[detailed balance with unit sticking on rev-vdW-DF2] Co(acac)2 adsorbed on Si-terminated CoSi2(111), acac: acetylacetonate (remark: this method missed its lab check on binding energies): log10 of the desorption rate constant in s⁻¹ (200 °C) = 0.2, log10 of the desorption rate constant in s⁻¹ (300 °C) = 3.8, log10 of the desorption rate constant in s⁻¹ (400 °C) = 6.3
[detailed balance with unit sticking on optB88-vdW//rev-vdW-DF2] CH3I on Ru(0001) (remark: the same calculation in rev-vdW-DF2 missed its lab check on binding energies): log10 of the desorption rate constant in s⁻¹ (200 °C) = 2.4, log10 of the desorption rate constant in s⁻¹ (300 °C) = 4.6, log10 of the desorption rate constant in s⁻¹ (400 °C) = 6.0
[detailed balance with unit sticking on rev-vdW-DF2] CpH adsorbed on Al-terminated γ-TiAl(110) (remark: this method missed its lab check on binding energies): log10 of the desorption rate constant in s⁻¹ (200 °C) = 10.5, log10 of the desorption rate constant in s⁻¹ (300 °C) = 11.6, log10 of the desorption rate constant in s⁻¹ (400 °C) = 12.3
[detailed balance with unit sticking on rev-vdW-DF2] MoOBr3 adsorbed on Mo(321) (remark: this method missed its lab check on binding energies; some starts fell apart, so it may be short-lived): log10 of the desorption rate constant in s⁻¹ (200 °C) = -52.8, log10 of the desorption rate constant in s⁻¹ (300 °C) = -40.3, log10 of the desorption rate constant in s⁻¹ (400 °C) = -31.5
[detailed balance with unit sticking on optB88-vdW//rev-vdW-DF2] Al(C2H5)2Cl on Al/Ir-terminated IrAl(110) (remark: the same calculation in rev-vdW-DF2 missed its lab check on binding energies): log10 of the desorption rate constant in s⁻¹ (200 °C) = -2.4, log10 of the desorption rate constant in s⁻¹ (300 °C) = 1.3, log10 of the desorption rate constant in s⁻¹ (400 °C) = 3.9
[detailed balance with unit sticking on optB88-vdW//rev-vdW-DF2] AlCl3 on W(110) (remark: the same calculation in rev-vdW-DF2 missed its lab check on binding energies; some starts fell apart, so it may be short-lived): log10 of the desorption rate constant in s⁻¹ (200 °C) = -8.8, log10 of the desorption rate constant in s⁻¹ (300 °C) = -4.5, log10 of the desorption rate constant in s⁻¹ (400 °C) = -1.5
[detailed balance with unit sticking on optB88-vdW//rev-vdW-DF2] SiCl4 adsorbed on Si-terminated tetragonal MoSi2(112) (remark: the same calculation in rev-vdW-DF2 missed its lab check on binding energies): log10 of the desorption rate constant in s⁻¹ (200 °C) = 10.8, log10 of the desorption rate constant in s⁻¹ (300 °C) = 11.6, log10 of the desorption rate constant in s⁻¹ (400 °C) = 12.1
[detailed balance with unit sticking on rev-vdW-DF2] SiCl3OC(CH3)(CHC(CH3)(O)) adsorbed on the Si termination of IrSi(011) (unit cell with b < a < c) (remark: this method missed its lab check on binding energies; a lower, chelated state may have been missed): log10 of the desorption rate constant in s⁻¹ (200 °C) = -3.3, log10 of the desorption rate constant in s⁻¹ (300 °C) = 0.6, log10 of the desorption rate constant in s⁻¹ (400 °C) = 3.3
[detailed balance with unit sticking on optB88-vdW//rev-vdW-DF2] cyclo-CHCHCHCHCHCHCHCH adsorbed on Cu(111) (remark: the same calculation in rev-vdW-DF2 missed its lab check on binding energies): log10 of the desorption rate constant in s⁻¹ (200 °C) = -0.2, log10 of the desorption rate constant in s⁻¹ (300 °C) = 2.9, log10 of the desorption rate constant in s⁻¹ (400 °C) = 5.0
[detailed balance with unit sticking on optB88-vdW//rev-vdW-DF2] vtms adsorbed on Al-terminated θ-CuAl2(001), vtms: vinyltrimethylsilane, SiC5H12 (remark: the same calculation in rev-vdW-DF2 missed its lab check on binding energies): log10 of the desorption rate constant in s⁻¹ (200 °C) = 1.7, log10 of the desorption rate constant in s⁻¹ (300 °C) = 4.6, log10 of the desorption rate constant in s⁻¹ (400 °C) = 6.5
[detailed balance with unit sticking on optB88-vdW//rev-vdW-DF2] SiCl3OCH3 adsorbed on the (10-12) facet of NbSi2 with Si as the terminating layer (remark: the same calculation in rev-vdW-DF2 missed its lab check on binding energies): log10 of the desorption rate constant in s⁻¹ (200 °C) = 10.9, log10 of the desorption rate constant in s⁻¹ (300 °C) = 11.8, log10 of the desorption rate constant in s⁻¹ (400 °C) = 12.5
[detailed balance with unit sticking on rev-vdW-DF2] CH3CH(CH3)NCCH2 adsorbed on the (111) facet of NiSi2 with Si as the terminating layer (remark: this method missed its lab check on binding energies): log10 of the desorption rate constant in s⁻¹ (200 °C) = -3.7, log10 of the desorption rate constant in s⁻¹ (300 °C) = 0.3, log10 of the desorption rate constant in s⁻¹ (400 °C) = 3.1
[detailed balance with unit sticking on optB88-vdW//rev-vdW-DF2] SiH3Cl adsorbed on Si-terminated TiSi(210) (axes b < c < a) (remark: the same calculation in rev-vdW-DF2 missed its lab check on binding energies): log10 of the desorption rate constant in s⁻¹ (200 °C) = 3.1, log10 of the desorption rate constant in s⁻¹ (300 °C) = 5.5, log10 of the desorption rate constant in s⁻¹ (400 °C) = 7.2
[detailed balance with unit sticking on rev-vdW-DF2] SiH3N(C(CH3)(NCH3))(CH3) adsorbed on Ni/Si-terminated NiSi(010) (axes b < a < c) (remark: this method missed its lab check on binding energies): log10 of the desorption rate constant in s⁻¹ (200 °C) = -1.5, log10 of the desorption rate constant in s⁻¹ (300 °C) = 2.3, log10 of the desorption rate constant in s⁻¹ (400 °C) = 5.0
[detailed balance with unit sticking on rev-vdW-DF2] Co(Me-amd)2 adsorbed on Al/Co-terminated CoAl(110), Me-amd: N,N'-dimethylacetamidinate (remark: this method missed its lab check on binding energies): log10 of the desorption rate constant in s⁻¹ (200 °C) = -13.9, log10 of the desorption rate constant in s⁻¹ (300 °C) = -7.2, log10 of the desorption rate constant in s⁻¹ (400 °C) = -2.5
[detailed balance with unit sticking on r²SCAN+rVV10//rev-vdW-DF2] CH3Br on the Si-terminated C49-TiSi2(021) surface (a < c < b) (remark: the same calculation in rev-vdW-DF2 missed its lab check on binding energies): log10 of the desorption rate constant in s⁻¹ (200 °C) = 11.8, log10 of the desorption rate constant in s⁻¹ (300 °C) = 12.3, log10 of the desorption rate constant in s⁻¹ (400 °C) = 12.6
[detailed balance with unit sticking on rev-vdW-DF2] Al(Me-amd)I2 adsorbed on Al/Ni-terminated NiAl(110), Me-amd: N,N'-dimethylacetamidinate (remark: this method missed its lab check on binding energies; some starts fell apart, so it may be short-lived): log10 of the desorption rate constant in s⁻¹ (200 °C) = 2.8, log10 of the desorption rate constant in s⁻¹ (300 °C) = 5.9, log10 of the desorption rate constant in s⁻¹ (400 °C) = 8.0
[detailed balance with unit sticking on optB88-vdW//rev-vdW-DF2] CH3CH2CH2CH3 adsorbed on the (110) facet of Al3Ti with Al as the terminating layer (remark: the same calculation in rev-vdW-DF2 missed its lab check on binding energies): log10 of the desorption rate constant in s⁻¹ (200 °C) = 11.3, log10 of the desorption rate constant in s⁻¹ (300 °C) = 11.9, log10 of the desorption rate constant in s⁻¹ (400 °C) = 12.4
[detailed balance with unit sticking on r²SCAN+rVV10//rev-vdW-DF2] CH3N(CH3)CH2C(CH3)O on Ni-terminated δ-Ni2Si(100), indexed with b < a < c (remark: the same calculation in rev-vdW-DF2 missed its lab check on binding energies): log10 of the desorption rate constant in s⁻¹ (200 °C) = -4.2, log10 of the desorption rate constant in s⁻¹ (300 °C) = 0.0, log10 of the desorption rate constant in s⁻¹ (400 °C) = 2.9
[detailed balance with unit sticking on rev-vdW-DF2] Rh(EtCp)(cod) adsorbed on Rh(111), cod: 1,5-cyclooctadiene (remark: this method missed its lab check on binding energies): log10 of the desorption rate constant in s⁻¹ (200 °C) = 1.2, log10 of the desorption rate constant in s⁻¹ (300 °C) = 4.0, log10 of the desorption rate constant in s⁻¹ (400 °C) = 6.0
[detailed balance with unit sticking on r²SCAN+rVV10//rev-vdW-DF2] CH3C(CH2)OH on Ir(111) (remark: the same calculation in rev-vdW-DF2 missed its lab check on binding energies): log10 of the desorption rate constant in s⁻¹ (200 °C) = -1.0, log10 of the desorption rate constant in s⁻¹ (300 °C) = 2.4, log10 of the desorption rate constant in s⁻¹ (400 °C) = 4.8
[detailed balance with unit sticking on r²SCAN+rVV10//rev-vdW-DF2] MoO2Br2 adsorbed on Si-terminated Mo3Si(110) (remark: the same calculation in rev-vdW-DF2 missed its lab check on binding energies): log10 of the desorption rate constant in s⁻¹ (200 °C) = -19.1, log10 of the desorption rate constant in s⁻¹ (300 °C) = -12.6, log10 of the desorption rate constant in s⁻¹ (400 °C) = -8.0
[detailed balance with unit sticking on optB88-vdW//rev-vdW-DF2] F(ads) on tetragonal WSi2(112), Si-terminated (remark: the same calculation in rev-vdW-DF2 missed its lab check on binding energies): log10 of the desorption rate constant in s⁻¹ (200 °C) = -44.9, log10 of the desorption rate constant in s⁻¹ (300 °C) = -34.5, log10 of the desorption rate constant in s⁻¹ (400 °C) = -27.2
[detailed balance with unit sticking on RPBE//rev-vdW-DF2] PF3 adsorbed on the (100) facet of RuAl with Al as the terminating layer (remark: the same calculation in rev-vdW-DF2 missed its lab check on binding energies; an adsorbate has partly split; some starts fell apart, so it may be short-lived): log10 of the desorption rate constant in s⁻¹ (200 °C) = 2.8, log10 of the desorption rate constant in s⁻¹ (300 °C) = 5.1, log10 of the desorption rate constant in s⁻¹ (400 °C) = 6.6
[detailed balance with unit sticking on optB88-vdW//rev-vdW-DF2] SiI2 adsorbed on Ru/Si-terminated CsCl-type RuSi(110) (remark: the same calculation in rev-vdW-DF2 missed its lab check on binding energies; some starts fell apart, so it may be short-lived): log10 of the desorption rate constant in s⁻¹ (200 °C) = -10.3, log10 of the desorption rate constant in s⁻¹ (300 °C) = -5.6, log10 of the desorption rate constant in s⁻¹ (400 °C) = -2.3
[detailed balance with unit sticking on RPBE//rev-vdW-DF2] CH3NH2 on Al/Sc-terminated Al3Sc(111) (remark: the same calculation in rev-vdW-DF2 missed its lab check on binding energies): log10 of the desorption rate constant in s⁻¹ (200 °C) = 10.2, log10 of the desorption rate constant in s⁻¹ (300 °C) = 11.2, log10 of the desorption rate constant in s⁻¹ (400 °C) = 11.8
[detailed balance with unit sticking on rev-vdW-DF2] Pt(PF3)4 adsorbed on Si-terminated PtSi(011) (axes b < a < c) (remark: this method missed its lab check on binding energies): log10 of the desorption rate constant in s⁻¹ (200 °C) = 12.4, log10 of the desorption rate constant in s⁻¹ (300 °C) = 13.2, log10 of the desorption rate constant in s⁻¹ (400 °C) = 13.7
[detailed balance with unit sticking on rev-vdW-DF2] CO adsorbed on N/Ti-terminated TiN(100) (remark: this method missed its lab check on binding energies): log10 of the desorption rate constant in s⁻¹ (200 °C) = 6.9, log10 of the desorption rate constant in s⁻¹ (300 °C) = 8.3, log10 of the desorption rate constant in s⁻¹ (400 °C) = 9.3
[detailed balance with unit sticking on r²SCAN+rVV10//rev-vdW-DF2] SiFI3 adsorbed on the (10-12) facet of TaSi2 with Si as the terminating layer (remark: the same calculation in rev-vdW-DF2 missed its lab check on binding energies): log10 of the desorption rate constant in s⁻¹ (200 °C) = 11.2, log10 of the desorption rate constant in s⁻¹ (300 °C) = 12.1, log10 of the desorption rate constant in s⁻¹ (400 °C) = 12.8
[detailed balance with unit sticking on r²SCAN+rVV10//rev-vdW-DF2] AlClI2 adsorbed on the (110) facet of Al3Ta with Al as the terminating layer (remark: the same calculation in rev-vdW-DF2 missed its lab check on binding energies): log10 of the desorption rate constant in s⁻¹ (200 °C) = -10.1, log10 of the desorption rate constant in s⁻¹ (300 °C) = -5.4, log10 of the desorption rate constant in s⁻¹ (400 °C) = -2.0
[detailed balance with unit sticking on optB88-vdW//rev-vdW-DF2] PH3 adsorbed on Co/Si-terminated CoSi(100) (remark: the same calculation in rev-vdW-DF2 missed its lab check on binding energies): log10 of the desorption rate constant in s⁻¹ (200 °C) = -0.4, log10 of the desorption rate constant in s⁻¹ (300 °C) = 2.4, log10 of the desorption rate constant in s⁻¹ (400 °C) = 4.4
[detailed balance with unit sticking on rev-vdW-DF2] BH2OC(CH3)(CHC(CH3)(O)) adsorbed on Ni(111) (remark: this method missed its lab check on binding energies): log10 of the desorption rate constant in s⁻¹ (200 °C) = 2.8, log10 of the desorption rate constant in s⁻¹ (300 °C) = 5.7, log10 of the desorption rate constant in s⁻¹ (400 °C) = 7.6